Simulation summary

According to r2SCAN+rVV10, Ca single atom on a free-standing 1H-MoS$_2$ monolayer with a single O-for-S substitution in the top S layer (binding site reached from above the sheet) (remark: the spin state depends on the k-mesh) has a Hirshfeld moment on Ca of 0.00 Bohr magnetons and a total spin moment of the cell of 2 Bohr magnetons.